Calculated properties

Formula  Symmetry  Method  Shear modulus μ [GPa]  Young modulus [GPa]
BaRuO4  P2_1/c  DFT (r2SCAN)  18  49